| formula | space group | system | functional | remark | result |
|---|---|---|---|---|---|
| bare h-La2O3(0001) | - | Cl atom (bonded to Hf, and to La of the surface; one of 2 alike) of intact adsorbed HfCl4, θ = 0.83 nm⁻² | PBEsol ΔSCF on r²SCAN+rVV10 geometries | its lab check passed, but had no case like this; a little less sure, as it converged slowly | Cl 2p3/2 core-level binding energy (CLBE, from the surface's pre-adsorption vacuum level, aligned to one measured peak) 203.45 eV |
| B-niobium pentoxide | C2/c | Ar at an interstitial site, at the chemical-potential limit giving the lowest formation energy, Δμ(Ar) = 0 eV (elemental reference) | r²SCAN with HSE06 band edges | a lower state may be missing; the defect may not keep this charge in a larger cell; not checked against measurements | defect formation energy ΔHD,q (q = -1, EF = EV) 8.91 eV; defect formation energy ΔHD,q (q = -2, EF = EV) 13.14 eV |
| cubic copper | Fm-3m | cleavage fracture on a (111) plane decorated with S_Cu substitutional defects, 1 S per primitive in-plane unit cell (planar density 18.09 × 10¹⁴ cm⁻²), electrically neutral cell, fracture plane between layers originally 2.06 Å apart | PBEsol on rescaled r²SCAN geometries | not checked against measurements | relaxed cleavage energy (sum over both faces) 1.069 J/m² |
| α-quartz silica | P3_221 | Mg substitutional on Si next to Li at an interstitial site, charge 0, spin 1/2, about C1 symmetry, nucleus: Si with 4 O at 1.60 to 1.63 Å, 3.73 Å from the atom with the most spin | DD-PBE0 on HSE06 geometries | the isotropic part lacks core polarization | A_iso(²⁹Si) 1.41 MHz; anisotropic part b of the silicon-29 hyperfine interaction (where A∥ = a + 2b) -0.32 MHz |
| amorphous oxide with a metal composition of In:Ga:Zn = 2:3:1 | - | O atom (bonded to 2 In, 1 Ga and 1 Zn; 3.35 Å from the defect) at interstitial H (charge +1; as a hydroxyl; nearest metals Zn at 2.5 Å, In at 2.7 Å, Zn at 2.7 Å, In at 2.8 Å and Ga at 3.1 Å) | r2SCAN | such values missed their lab check; a learned potential made the glass; includes a lasting rearrangement of the glass | ¹⁷O QCC (C_Q) 1.58 MHz; asymmetry parameter η of the electric field gradient tensor 0.26 |
| pristine α-Al2O3(0001) | - | F atom (bonded to Ti) of intact adsorbed TiF4, θ = 0.73 nm⁻² | PBEsol ΔSCF on r²SCAN+rVV10 geometries | its lab check passed, but had no case like this; partly dissociated, with a bond stretched by over 18%; less sure, as electrons probably drifted into a level that the hole pulls down | F 1s core-level binding energy (CLBE, from the surface's pre-adsorption vacuum level, aligned to one measured peak) 689.52 eV |
| monoclinic IGZO | P2/m | W substitutional on In next to a vacancy on the Zn sublattice, Ga and Zn ordered in rows, charge 0, spin 1/2, on the In site with 6 O at a mean 2.19 Å, about C1 symmetry, nucleus: In with 6 O at 2.15 to 2.23 Å, 3.34 Å from the atom with the most spin | PBEsol on HSE06 geometries | sensitive to the k-mesh; the isotropic part lacks core polarization | indium-115 isotropic HFC constant 748 MHz; b(¹¹⁵In) (A∥ = a + 2b) 3.82 MHz |
| amorphous In-Zn mixed oxide with a molar In-to-Zn ratio of 1:3 | - | Zn atom (bonded to 4 O at 1.98 to 2.03 Å), pristine, quenched model 7 | HSE06 on r²SCAN geometries | such values missed their lab check; a learned potential made the glass; the sign means little, as η is near 1 | ⁶⁷Zn NMR quadrupolar coupling parameter C_Q 10.4 MHz |
| bare m-HfO2(-111) surface | - | Cl atom (bonded to Ta, and to Hf of the surface; one of 2 alike) of intact adsorbed TaCl5, θ = 0.76 nm⁻² | PBEsol ΔSCF on r²SCAN+rVV10 geometries | its lab check passed, but had no case like this | Cl 2p3/2 core-level binding energy (CLBE, from the surface's pre-adsorption vacuum level, aligned to one measured peak) 203.99 eV |
| amorphous oxide with a metal composition of In:Ga:Zn = 2:1:1 | - | O atom (bonded to 1 In, 1 Ga and 1 Zn; 3.23 Å from the defect) at an O vacancy holding one H (charge -1; as H on metal; the missing O was bonded to 3 In and 1 Zn; nearest metals Zn at 1.7 Å, In at 1.9 Å, In at 2.0 Å, In at 2.4 Å and Ga at 3.7 Å) | r2SCAN | such values missed their lab check; a learned potential made the glass; it may ionize in a larger cell; metals trap two of the electrons, and in HSE06 such forms are almost never as stable as charge +1 | ¹⁷O QCC (C_Q) 5.26 MHz; asymmetry parameter η of the electric field gradient tensor 0.40 |
| perovskite BaZrO3 with 1 Mg_Zr and 2 Ta_Zr substitutions in 8 formula units | - | most stable configuration found, fully relaxed, P4/m symmetry, pseudocubic a ≤ b ≤ c | LDA | the same calculation in r2SCAN+rVV10 missed its lab check | a-axis soft-mode frequency 79 cm⁻¹; b-axis soft-mode frequency 79 cm⁻¹; c-axis soft-mode frequency 119 cm⁻¹; soft-mode fraction of the ionic dielectric constant along a 0.14; ratio of the soft-mode dielectric strength to the ionic permittivity along b 0.14; fractional soft-mode contribution to ε_ion along c 0.30 |
| 4H-SiC | P63mc | Pt on Si's site, 4H polytype, charge 0, spin 1, on the hexagonal site of Si, about Cs symmetry, nucleus: Pt with 4 C at 2.03 to 2.09 Å, part of the defect and with the most spin | r²SCAN on HSE06 geometries | the ground state is unsure | spin density integrated over the atom's Voronoi cell 0.640 electrons |
| surface reaction Rh(CH2CHCH2)(CO)2_ads → Rh(CH2CHCH2)(CO)_ads + CO_ads on Rh(211) with a H precoverage of 11.2 × 10¹⁴ atoms/cm² | - | slab area 1.07 × 10⁻¹⁴ cm² per cell | RPBE//rev-vdW-DF2 | - | activation energy from the adsorbed reactant 0.18 eV; TS energy vs. gas-phase reactant -0.95 eV |
| rhombohedral Ni2AuSn4 | R-3m | (0001) single crystal, transport along [11-20], fully diffuse surface scattering (p = 0) | r²SCAN + a Boltzmann size-effect model | not checked against measurements; its bulk resistivity comes from a calculation that missed its lab check | resistivity of a 5 nm wide square wire at 295 K 29.5 μΩ cm; resistivity of a 10 nm wide square wire at 295 K 18.6 μΩ cm; resistivity of a 20 nm wide square wire at 295 K 13.0 μΩ cm |
| a Ge vacancy near the interface of SiO2 on relaxed Si0.25Ge0.75(001) | - | 9.0 Å into the Si0.25Ge0.75 from interface 2, at a site bonded to 3 Ge + 1 Si | TASK | one site in one model; a nearby site is lower; a lower state of another sort isn't counted; the same calculation in HSE06 missed its lab check | ε(0/-1) − E_VBM, Si0.25Ge0.75 0.05 eV |
| aluminum nitride | - | Ga substitutional on Al next to a vacancy on the N sublattice, in the q = +3 charge state | r2SCAN | - | mean Bader charge per atom for 2 Al atoms lying 3.8 Å from the defect center 2.41 e; mean Bader charge per atom for 2 N atoms lying 3.8 Å from the defect center -2.41 e; Bader charge on a single N atom at 5.3 Å from the defect centre -2.45 e |
| rutile TiO2 | P42/mnm | Pt on Ti's site, charge +1, spin 1/2, about C1 symmetry, nucleus: Pt with 6 O at 1.90 to 1.99 Å, part of the defect, 1.9 Å from the atom with the most spin | HSE06 | - | spin density integrated over the atom's Voronoi cell 0.297 electrons; d-projected spin magnetization within the atom's PAW sphere 0.295 electrons |
| amorphous In-Zn mixed oxide with a molar In-to-Zn ratio of 1:5 | - | O atom (bonded to 2 In and 2 Zn at 2.00 to 2.23 Å), pristine, quenched model 5 | r2SCAN | such values missed their lab check; a learned potential made the glass | ¹⁷O QCC (C_Q) -2.67 MHz; asymmetry parameter η of the electric field gradient tensor 0.69 |
| reaction Cu(acac)2(g) + 4 [AlH(CH3)2]2(g) → CuAl2(s) + 2 Al(acac)(CH3)2(g) + 4 Al(CH3)3(g) + 4 H2(g) | - | acac: acetylacetonate | r²SCAN+rVV10//rev-vdW-DF2 | this method missed its lab check, putting depositions too far uphill | ΔE_elec of reaction -2.77 eV; Gibbs reaction energy at 200 °C, all gases at 1 bar each -6.24 eV; Gibbs reaction energy at 300 °C, all gases at 1 bar each -6.90 eV; Gibbs reaction energy at 400 °C, all gases at 1 bar each -7.57 eV |
| protonolysis reaction SiBr2(OH)2(g) + H2O(g) → SiBr(OH)3(g) + HBr(g) | - | - | r²SCAN-D4//ωB97X-D3(BJ) | the same calculation in ωB97M-V missed its lab check on activation energies; part of the path wasn't followed, so the barrier may be higher | ΔH‡(298 K) relative to separated reactants on the singlet surface 38.6 kJ/mol |
| an extra C atom in amorphous TiN | - | mean over cells, without zero-point energy | r2SCAN | not checked against measurements; a site's energy may be too low, if the glass itself settled; a most stable site has a host atom moved to another place, and a lower one may have been missed; a learned potential made the glass | E_sol per atom at the most stable site, diamond reference -0.71 eV |
| glassy MgAl2O4 | - | reaction Mg-O + HF → Mg-F + H-O of one molecule with one Mg-O bond, site: one bond selected for low TS energy, length: 1.96 Å, attacked Mg neighbours: 5 O, leaving O neighbours: 2 Al + 1 Mg, angles to the bond at O: 109°, 133° | r²SCAN+rVV10 | this method missed its lab check on reaction energies; a learned potential made the glass; other bonds change too; the search is unsure in glasses with a metal; the attacked bond doesn't fully break | energy of reaction from the separated gas molecule and glass, negative when energetically favored -0.79 eV |
| Si3H8 adsorbed on Si-terminated PtSi(011) (axes b < a < c) precovered with 4.4 PF3 per nm² | - | 1.58 nm² cell | rev-vdW-DF2 | the layer has a lower arrangement that the search missed; the search may have missed a lower arrangement of the layer | q_ads (Bader) 0.04 e; change in surface work function after adsorption 0.14 eV; ω_max of the adsorbate (harmonic) 2179 cm⁻¹ |
| six-coordinate site of α-AlF3(01-12) | - | reaction Al* + 3 F* + CH3SH(g) → Al vacancy + AlF2(SCH3)(g) + HF(g) at a top Al atom (originally bonded to 6 F), periodic surface cell, 1.92 nm² in area | ωB97M-V//r²SCAN+rVV10 | r2SCAN+rVV10 missed its lab check on which materials etch | overall reaction energy per atom removed 6.25 eV |